Computed values

At the DFT (r2SCAN) level, Co<sub>2</sub>PtS<sub>4</sub> (space group Fd-3m, no. 227) shows a N(E<sub>F</sub>) of 0.45 per eV per atom. According to DFT (r2SCAN), Mg<sub>6</sub>In<sub>5</sub>Bi (space group Cmmm, no. 65) has a N(E<sub>F</sub>) of 0.38 per eV per atom. According to DFT (r2SCAN), Y<sub>2</sub>RhGe<sub>3</sub> (space group Pmm2, no. 25) has a N(E<sub>F</sub>) of 0.45 per eV per atom. According to DFT (r2SCAN), Ti<sub>4</sub>C<sub>2</sub>Se (space group Cmcm, no. 63) has a N(E<sub>F</sub>) of 0.59 per eV per atom. According to DFT (r2SCAN), Ba5Sr2Ta3O15 (space group I4) has a N(E<sub>F</sub>) of 0.36 per eV per atom. At the DFT (r2SCAN) level, Ti4NbPd3 (space group P4/mmm) shows a N(E<sub>F</sub>) of 0.79 per eV per atom. At the DFT (r2SCAN) level, Y<sub>4</sub>AgInO (space group Cmcm, no. 63) shows a N(E<sub>F</sub>) of 0.19 per eV per atom. At the DFT (r2SCAN) level, Y<sub>2</sub>IrCuGa<sub>4</sub> (space group Amm2, no. 38) shows a N(E<sub>F</sub>) of 0.35 per eV per atom. At the DFT (r2SCAN) level, Au<sub>4</sub>Zn<sub>4</sub>Sn (space group I4/m, no. 87) shows a N(E<sub>F</sub>) of 0.30 per eV per atom. At the DFT (r2SCAN) level, Zr<sub>2</sub>Ti<sub>3</sub>In<sub>3</sub> (space group Immm, no. 71) shows a N(E<sub>F</sub>) of 0.58 per eV per atom. At the DFT (r2SCAN) level, LaInAl (space group P-6m2, no. 187) shows a N(E<sub>F</sub>) of 0.50 per eV per atom. At the r²SCAN+rVV10 level, Ba<sub>3</sub>InBi (space group C2/m, no. 12) shows a N(E<sub>F</sub>) of 0.84 per eV per atom. According to DFT (r2SCAN), Nb5S2 (space group C2/c) has a N(E<sub>F</sub>) of 0.68 per eV per atom. According to DFT (r2SCAN), CuMnIrS4 (space group Imma) has a N(E<sub>F</sub>) of 0.20 per eV per atom. According to DFT (r2SCAN), MgFe<sub>5</sub>Rh<sub>6</sub> (space group Immm, no. 71) has a N(E<sub>F</sub>) of 0.53 per eV per atom. At the DFT (r2SCAN) level, Y<sub>2</sub>Ga<sub>2</sub>Ge (space group C2/m, no. 12) shows a N(E<sub>F</sub>) of 0.43 per eV per atom. According to r²SCAN+rVV10, La<sub>2</sub>IrTe (space group R3m, no. 160) has a N(E<sub>F</sub>) of 0.80 per eV per atom. According to DFT (r2SCAN), Hf<sub>3</sub>Fe<sub>2</sub>Ag (space group P4/mmm, no. 123) has a N(E<sub>F</sub>) of 0.52 per eV per atom. At the DFT (r2SCAN) level, In<sub>7</sub>Ga (space group Fm-3m, no. 225) shows a N(E<sub>F</sub>) of 0.49 per eV per atom. According to DFT (r2SCAN), LaIn<sub>2</sub> (space group Fd-3m, no. 227) has a N(E<sub>F</sub>) of 0.66 per eV per atom. According to DFT (r2SCAN), BaY(BO<sub>3</sub>)<sub>2</sub> (space group C2/c, no. 15) has a N(E<sub>F</sub>) of 0.25 per eV per atom. At the DFT (r2SCAN) level, FePt<sub>9</sub>Al<sub>2</sub> (space group P4/mmm, no. 123) shows a N(E<sub>F</sub>) of 0.67 per eV per atom. At the DFT (r2SCAN) level, ScNiPdAu (space group I-4m2, no. 119) shows a N(E<sub>F</sub>) of 0.37 per eV per atom. At the DFT (r2SCAN) level, ZrFe<sub>2</sub>P<sub>2</sub> (space group P-3m1, no. 164) shows a N(E<sub>F</sub>) of 0.62 per eV per atom.